Simulation summary

monoclinic W2Mo2S5Se3 (Cm), ultrathin sheet, 1L / PBE+D3(BJ) (remark: doubtful) / ionization potential: 5.4 eV
CdHgZn2S4 (P3m1), (11-20) surface, 4.0 Å film / DFT-PBE / ionization potential: 6.0 eV
monoclinic GeSiO4(010) surface (P21/c), 6.5 Å thick film / PBE+D3(BJ) / ionization potential: 8.6 eV
wurtzite HgTe(10-10) surface, 12.0 Å thick film / DFT-PBE / ionization potential: 4.9 eV [expt.: HgTe (F-43m): ionisation energy 5.5 eV (photoelectric threshold)]
monoclinic In3Ga5Se8 (Cm), ultrathin sheet, 2-layer slab / PBE+D3(BJ) (remark: doubtful) / ionization potential: 5.5 eV
monoclinic SiO2(010) surface (Cc), 8.7 Å thick film / HSE06@PBE / ionization potential: 7.8 eV [expt.: SiO2 (amorphous): ionisation energy 9.4 eV]
corundum-type In2O3(0001) surface, 7.3 Å thick film / DFT-HSE06 / ionization potential: 7.8 eV [expt.: In2O3 (Ia-3): ionisation energy 8.15 eV]
hexagonal Na3P(0001) surface, 17.5 Å thick film / DFT-PBEsol / ionization potential: 2.7 eV
wurtzite AlN(10-10) surface, 8.1 Å thick film / LAK / ionization potential: 5.9 eV [expt.: AlN (P63mc): ionisation energy 9.5 eV (air-exposed epitaxial film, unchanged after sputter and anneal, synchrotron ARUPS)]
theta-Al2O3(001) surface, 11.0 Å thick film / DFT-PBE / ionization potential: 6.6 eV
huanzalaite (MgWO4), (001) facet, 9.9 Å thick film / DFT-PBEsol / ionization potential: 7.2 eV
tetragonal SrZnNF(100) surface (P4/nmm), 5.5 Å thick film / DFT-r2SCAN / ionization potential: 3.5 eV
rhombohedral GaAlN2(11-20) surface (R3m), 6.3 Å thick film / PBE+D4 / ionization potential: 5.7 eV
rhombohedral Mg2HgZn2Te5(11-20) surface (R3m), 6.8 Å thick film / RPBE / ionization potential: 5.3 eV
KO3Cl phase II(11-20) surface, 8.6 Å thick film / DFT-PBE / ionization potential: 6.5 eV
Ga3AlAs4 (Cm), (010) surface, 8.2 Å film / PBE+D3(BJ) / ionization potential: 5.0 eV
tetragonal NaAgCl2(110) surface (P4/mmm), 5.5 Å thick film / DFT-PBEsol / ionization potential: 5.4 eV
rhombohedral BiInSe3 (R3m), ultrathin sheet, 1L / PBE0@PBE (remark: doubtful) / ionization potential: 6.5 eV
WSSe, ultrathin sheet / DFT-r2SCAN (remark: doubtful) / ionization potential: 5.3 eV
γ-InSe (R3m), ultrathin sheet, 2-layer slab / r2SCAN+D4 / ionization potential: 5.9 eV
hexagonal Mg3ZnS4(11-20) surface (P-6m2), 10.6 Å thick film / DFT-PBEsol / ionization potential: 5.6 eV
monoclinic Bi2InSbS2Te4 (Pm), ultrathin sheet, 3-layer slab / vdW-DF-cx (remark: doubtful) / ionization potential: 4.9 eV
NaCl-type MgSe(001) surface, 5.4 Å thick film / SCAN / ionization potential: 5.8 eV
3C-SiC(110) surface, 10.8 Å film with H-terminated surfaces / DFT-r2SCAN / ionization potential: 5.3 eV
tetragonal SrCaTi2O6(100) surface (I-42m), 10.9 Å thick film / DFT-r2SCAN / ionization potential: 6.5 eV
AuGaTe2 (R3m), (11-20) surface, 4.5 Å film / DFT-PBE / ionization potential: 5.4 eV
cubic HfOS(001) surface (P213), 8.4 Å thick film / PBE0@PBE / ionization potential: 6.1 eV
monoclinic CdTiCl6 (C2), ultrathin sheet, 1L / HSEsol / ionization potential: 8.8 eV
beta-Si3N4(0001) surface, 4.3 Å thick film / DFT (LDA) / ionization potential: 6.1 eV
rhombohedral Y2O3(0001) surface (R-3c), 5.1 Å thick film / r2SCAN+rVV10 / ionization potential: 3.5 eV
trigonal MgGeN2(11-20) surface (P3m1), 6.4 Å thick film / DFT-HSE06 / ionization potential: 5.8 eV
trigonal ZrSSe (P3m1), ultrathin sheet, 5-layer slab / PBE+D3(BJ) (remark: doubtful) / ionization potential: 5.8 eV